First-principles data

According to HSE06, wurtzite ZnSe (from an initial WZ structure) has a calculated minimum direct band gap of 2.475 eV. Experiment gives it a band gap of 2.83 eV (wurtzite, 300 K).
At the r2SCAN level, Sr$_{2}$IrPt$_{3}$In$_{4}$ [P$\bar{4}$m2] (at 1.5 GPa) shows a volume per atom of 22.6 A^3/atom.
At the LDA level, Ti$_{2}$ZrMoS$_{8}$ [P2/m] shows a density of states within about 0.4 eV of the Fermi energy of 0.453 states/eV per atom and a maximum site-projected spin moment of 0.000 μ_B.
At the HSE06 level, α-Zn$_{3}$P$_{2}$ (at 10 GPa) shows a calculated band-gap energy of 1.13 eV. Experiment gives Zn3P2 (tetragonal, P42/nmc) at ambient pressure a band gap of 1.5 eV (direct).
At the SCAN+rVV10 level, a sheet of Sn4Se3Te (+2.25% biaxial strain in its plane) shows a directionally averaged hole effective mass (harmonic mean) of 0.275 m0.
According to MACE-MPA-0 (machine-learned potential), LaInBi2 [P6/mmm] has an isotropic shear modulus μ (Hill approximation) of 15.62 GPa, a Young's modulus (Voigt–Reuss–Hill average) of 42.02 GPa, an elastic stiffness coefficient c$_{11}$ of 61.64 GPa, an elastic stiffness coefficient c$_{12}$ of 35.54 GPa, an elastic stiffness coefficient c$_{13}$ of 33.33 GPa and an elastic stiffness coefficient c$_{33}$ of 80.31 GPa.
At the HSE06 level, Li3YBi2 [P-3m1] (remark: doubtful: it includes the strain energy of another functional's geometry) shows a formation enthalpy of -0.82 eV per atom.
At the r2SCAN+SOC level, W$_{2}$Ru$_{5}$Ni [Amm2] (biaxial ε$_{∥}$ = -2%, (001) plane) shows a density of states within about 0.2 eV of the Fermi energy of 0.616 states/eV per atom.
At the r2SCAN+D3(BJ) level, C7H7NO2Se4 [P21/c] (remark: doubtful) shows a conduction-band effective mass of 3.20 m0.
At the MACE-MPA-0 (machine-learned potential) level, Ta$_{7}$Pd$_{6}$ [R$\bar{3}$m] (at the lattice parameters of Ta$_{7}$Ni$_{6}$) shows a bulk modulus of 355 GPa.
At the HSE06+D3 level, C$_{6}$H$_{3}$I$_{3}$ [P2$_{1}$2$_{1}$2$_{1}$] (at 3 GPa) shows a calculated minimum direct band gap of 3.761 eV.
At the revTPSS level, MoWN4 [P-6m2] (+3% biaxial strain in the (11-20) plane) shows a directionally averaged hole effective mass (harmonic mean) of 0.426 m0.
According to MACE-MPA-0+D3(BJ) (machine-learned potential), YInCl6 [C2/c] has a formation enthalpy of -1.92 eV per atom.
According to CHGNet 0.3.0 (machine-learned potential), TiV$_{3}$C$_{3}$ [R3m] (biaxial ε$_{∥}$ = +1.5%, (0001) plane) has a strain energy of 4.617 meV per atom and an average in-plane stress (tensile positive) of 4.556 GPa.
At the PET-OMat-S (machine-learned potential) level, Mo$_{3}$Ru$_{4}$Zn [R$\bar{3}$m] (remark: doubtful: the cell is unstable against strain in DFT) shows an elastic stiffness coefficient c$_{11}$ of 355.9 GPa, an elastic stiffness coefficient c$_{12}$ of 235.5 GPa, an elastic stiffness coefficient c$_{13}$ of 156.8 GPa, an elastic stiffness coefficient c$_{33}$ of 396.3 GPa and an elastic stiffness coefficient c$_{44}$ of -14.23 GPa.
At the vdW-DF-cx level, Li$_{2}$HCl [R$\bar{3}$m] (biaxial ε$_{∥}$ = +2%, (0001) plane) shows a conduction-band effective mass of 0.49 m0.
At the PBEsol level, Rb2ZnF2I2 [I4/mmm] (remark: without LO-TO splitting) shows a highest-frequency Γ mode without LO–TO splitting of 228 1/cm.
At the PBEsol level, TaRh$_{2}$Al$_{5}$ [I4/mmm] (at 6 GPa) shows a bulk modulus of 186 GPa.
According to PBEsol, InAl6P7 [R3m] has a volume per atom of 21.1 A^3/atom.
According to PBEsol, LaFe4Al8 [I4/mmm] has an a-axis length of 8.752 Å, a cell length c of 4.992 Å, a ρ of 5.021 g/cm^3, an average nearest-neighbor distance of 2.592 Å, a shortest bond length from La to its first coordination sphere of 3.003 Å and a largest La–ligand distance in the first coordination shell of 3.336 Å. When LaFe4Al8 (I4/mmm) is measured, a = 8.9 Å (tetragonal).
According to PBEsol, Ti$_{4}$AlC$_{2}$N$_{3}$ [R3m] has a formation enthalpy of -1.40 eV per atom.
According to HSE06, Cs$_{3}$MoO$_{3}$H$_{3}$ [R3] (-1% [1$\bar{1}$00] uniaxial strain) has a volume per atom of 20.7 A^3/atom.
According to PBEsol, CsEuTe$_{2}$ [P6$_{3}$/mmc] (+2.4% [0001] uniaxial strain) has an a-axis length of 4.552 Å, a cell length c of 17.87 Å, a ρ of 5.594 g/cm^3, an average nearest-neighbor distance of 3.310 Å, a shortest bond length from Cs to its first coordination sphere of 3.789 Å and a largest Cs–ligand distance in the first coordination shell of 3.789 Å.
At the HSE06 level, tetragonal CaTiO3 [I4/mcm] (-1.5% uniaxial strain along [110]) shows a calculated minimum direct band gap of 3.904 eV, a strain energy of 2.389 meV per atom and a uniaxial stress σ (positive in tension) of -4.733 GPa. Experiment gives unstrained CaTiO3 (orthorhombic perovskite, Pnma) a smallest direct gap of 3.5 eV (Gamma-Gamma, approximate).